Computed values

Bi2SiO5 (#15); r²SCAN shifted to the HSE06 gap with spin–orbit coupling; long-wavelength refractive index: 2.17; electronic dielectric constant: 4.72; refractive index at 589 nm: 2.26; long-wavelength birefringence: 0.050; refractive-index anisotropy at 589 nm: 0.055; Abbe value: 18